Hf₃AlN (#63), Co incorporated on the Al sublattice, 1-in-6 replacement; PET-OMat-S (machine-learned potential); substitutional energy: 0.36 eV
Ge2Si3C3 (Pm), Al substituting for C (site 1 of 3), 1 in 12; r2SCAN; substitutional energy: 1.10 eV
NbRhCoGa (#216), Sn incorporated on the Ga sublattice, 1-in-8 replacement; PET-OMat-S (machine-learned potential); substitutional energy: 0.75 eV
Heusler-type trimanganese silicide, Li incorporated on the Si sublattice, 1-in-8 replacement; PBEsol (remark: doubtful); substitutional energy: 2.97 eV
Sr5Bi2O2 (P4/mmm), Na substituting for Sr (14-fold site), 1 in 20; PET-OMat-S (machine-learned potential); substitutional energy: 1.56 eV
Y₈C₃NS₄ (#166), Te incorporated on the S sublattice (site 2 of 2), 1-in-8 replacement; vdW-DF3-opt2 (remark: doubtful: it includes the strain energy of another functional's geometry); substitutional energy: 2.75 eV
ZrPt₆Sn (#123), Hf incorporated on the Zr sublattice, 1-in-4 replacement; PBEsol; substitutional energy: -0.15 eV
Ba₃CrN₃ (#176), O incorporated on the N sublattice, 1-in-12 replacement; PBEsol; substitutional energy: -2.51 eV
TaCoNiAl (#216), Zr incorporated on the Ta sublattice, 1-in-8 replacement; HSE06 (remark: doubtful: it includes the strain energy of another functional's geometry); substitutional energy: -7.69 eV
HfAuN (#166), Ag incorporated on the Au sublattice, 1-in-8 replacement; PBEsol; substitutional energy: 0.56 eV
YFe₂Ga₂C (#123), La incorporated on the Y sublattice, 1-in-4 replacement; PET-OMAD-S (machine-learned potential); substitutional energy: 0.62 eV
2H delafossite copper aluminum oxide, P incorporated on the O sublattice, 1-in-16 replacement; HSE06 (remark: doubtful: it includes the strain energy of another functional's geometry); substitutional energy: 7.99 eV
strontium dialuminate (#15), Sb incorporated on the Al sublattice (site 2 of 2), 1-in-16 replacement; PBEsol; substitutional energy: 5.28 eV
Pb₈S₅Se₃ (#10), Br incorporated on the Se sublattice (site 1 of 2), 1-in-6 replacement; PBEsol; substitutional energy: -0.07 eV
SiC₂N₄ (#224), Au incorporated on the Si sublattice, 1-in-8 replacement; vdW-DF-C09 (remark: doubtful: it includes the strain energy of another functional's geometry); substitutional energy: 10.01 eV
Hf2MnIr (P4/mmm), Co substituting for Ir, 1 in 8; r2SCAN+rVV10; substitutional energy: 1.21 eV